Computed values

crystal & case & functional & remark & thermodynamic transition level ε(+1/-1) relative to the 4H-SiC valence band maximum [eV] & (+1/-1) level below E$_C$ of 4H-SiC [eV] & thermodynamic transition level ε(+1/-1) relative to the valence band maximum of amorphous SiO$_2$ [eV] & E$_C$ − E$_t$ (+1/-1, a-SiO$_2$) [eV] \\
\hline
polar-face SiO$_2$/4H-SiC structure with one Si atom near the interface replaced by La & 3.0 Å into the amorphous SiO2 from interface 2, the C face, (000-1), of 4H-SiC against SiO2, at a site bonded to 1 C + 3 O & DFT-HSE06 & one site in one model; includes a wider rearrangement of the stack; not converged with the cell's size; this method missed its lab check & 2.03 & 1.11 & 4.26 & 3.21 \\